First-principles data

We ran DFT (LDA) on Sc2InN3 [C2/m] ((001) biaxial strain, ε = +1.6%) and found that its lattice parameter a is 10.67 Å, its cell parameter along the b axis is 3.226 Å, its c is 8.942 Å, its crystal density is 5.929 g/cm^3, its average nearest-neighbor distance is 2.205 Å and its shortest Sc–X distance (X in the first shell) is 2.146 Å.
When La2TiFeO6 [P4/mmm] is calculated with DFT-PBE, the crystal density is 6.502 g/cm^3, the average nearest-neighbor distance is 2.100 Å, the lattice parameter a is 3.909 Å, the c is 7.980 Å and the mean distance between the titanium site and the 6 closest atoms is 1.949 Å.
When MgB2ZrO6 [R-3] ((0001) biaxial strain, ε = -0.75%) is calculated with HSE06@PBE, the calculated lowest direct bandgap is 6.612 eV.
We ran PET-OMat-S (machine-learned potential) on AuCuSb2 [P-3m1] and found that its elastic tensor component C44 is 18.85 GPa, its isotropic Poisson ratio (VRH) is 0.389, its polycrystalline longitudinal sound velocity is 3.278 km s⁻¹, its aggregate shear-wave velocity VS is 1.395 km s⁻¹ and its ΘD (elastic) is 167.4 K.
We ran DFT-PBEsol on AlPO4 [I-4] (+2% (001) biaxial strain, out-of-plane dimension fixed) and found that its strain energy per atom is 1.490 meV per atom and its average in-plane stress (tensile positive) is 0.747 GPa.
When H2ZrTeO6 [R-3] (P = 16 GPa) is calculated with GLLB-SC, the calculated Eg is 5.70 eV.
When VZrCN [P3m1] is calculated with RPBE (remark: doubtful: it includes the strain energy of another functional's geometry), the E_f is -0.47 eV per atom.
We ran MACE-MPA-0 (machine-learned potential) on CsNaNb2O6 [P4/mmm] and found that its mean atomic volume is 13.7 Å^3/atom.